Computed values

compound, symmetry, system, theory, remark, result
Mg2RhSi, P63/mmc, "(11-20) surface, 10.4 Å film", PET-OMAD-S (machine-learned potential), -, surface energy σ 1.31 J/m^2
NaLiBe2P2, P-3m1, "(11-20) slab, thickness t = 5.5 Å", HSEsol, -, ionization potential 5.09 eV
Nb4O5, P42/nmc, "substitutional N on the O site (N(O)) (site 1 of 2), doped with 10% nitrogen", LDA (VWN)+SOC, -, "near-Fermi-level density of states (DOS, window half-width ≈ 0.4 eV) 0.370 states/eV per atom"
Ba2ZnO3, C2/c, "Y substituting for Ba (site 1 of 2), 1 in 8", vdW-DF2, "doubtful: the moment doesn't fit the electron count, so bands are partly filled on this k-mesh", total spin magnetic moment of the cell 0.875 μB; maximum local spin moment 0.141 μB